Formula & Space group & Functional & Calculated bandgap [eV] & experiment \\
\hline
Ag2MgGeSe2Te2 & No. 5 & HISS & 1.43 & - \\
α-SnS & - & LDA & 0.89 & band gap 1.1 eV (herzenbergite, indirect) \\
PdAuNiSn2 & No. 156 & HSE06 & 0.00 & - \\
Mg4RhCu3 & No. 123 & HSE06 & 0.00 & - \\